Computed values

Cr2MnIrN (Pmm2) by r2SCAN + SOC → orbital moments (spins along c, Mn) 0.013 μB, orbital moments (spins along a, Mn) 0.020 μB
MnFe8 (I4/mmm) by r2SCAN + SOC → orbital moments (spins along c, Mn) 0.003 μB, orbital moments (spins along a, Mn) 0.007 μB
MnFe4Pd15 (P4/mmm) by r2SCAN + SOC → orbital moments (spins along c, Mn) 0.013 μB, orbital moments (spins along a, Mn) 0.013 μB
Ni5RhPt6 (Immm) by r2SCAN + SOC → orbital moments (spins along b, Rh) 0.061 μB, orbital moments (spins along a, Rh) 0.037 μB